First-principles data

Ca2HgBr6 in C2/m, sheet, 1 layer by rVV10 -> electron affinity 5.07 eV
In₆Ga₂TeSe₇, neutral antisite Te on the Ga sublattice (next to 1 In, 1 Se and 2 Te) in a sheet, 32-site supercell by AM05 -> electron affinity 4.78 eV
PbHg₄Se₅ in Imm2, No. 44, (100) surface, 6.6-Å-thick slab by r²SCAN -> electron affinity 4.29 eV
YTlSeTe in P-6m2, No. 187, (11-20) surface, 8.4-Å-thick slab by r²SCAN -> electron affinity 2.94 eV
BaAlSnH, (11-20)-oriented film, about 11 Å thick, orientation given in the ordered crystal's axes, with chlorine in place of the outermost hydrogen by PBEsol -> electron affinity 3.72 eV
BaMg₂FeH₈ in P-3m1, No. 164, (10-10) surface, 7.8-Å-thick slab by HISS -> electron affinity 1.26 eV
YAgS₂, (001)-oriented film, about 12 Å thick, orientation given in the ordered crystal's axes, with oxygen in place of the outermost sulfur by HSE06 -> electron affinity 2.04 eV
PdNiF₆ in R-3, No. 148, (11-20) surface, 4.9-Å-thick slab by r2SCAN+rVV10 -> electron affinity 7.44 eV
In2TeSe in P63mc, sheet, 2 layers by HSE06+D3 (remark: doubtful) -> electron affinity 4.56 eV
FrAuSe in Cmcm, No. 63, (100) surface, 14.6-Å-thick slab by sX-LDA -> electron affinity 2.78 eV
Cd3Zn2S2Te3 in Imm2, (100) surface, 6.4 Å film by HSE06 -> electron affinity 3.68 eV
In₄GaPSb₄ in Cm, No. 8, (010) surface, 4.5-Å-thick slab by HSE06 -> electron affinity 3.55 eV
PtSSe in Pm, No. 6, atomically thin sheet, 2L by rev-vdW-DF2 -> electron affinity 4.71 eV
Cd₂ZnSe₃, (110)-oriented film, ~8 Å slab cut parallel to {21-30} of the hexagonal parent structure, with S occupying the outermost Se sites by HSE06 -> electron affinity 3.76 eV
Ag3AsSe4 in Pmn21, (100) surface, 11.9 Å film by LDA -> electron affinity 4.64 eV
SrCoO₆At in P312, No. 149, (11-20) surface, 5.2-Å-thick slab by r²SCAN -> electron affinity 5.22 eV